potassium iron fluoride (KFeF6) [R-3] was studied in r2SCAN, where its bulk modulus equals 23 GPa.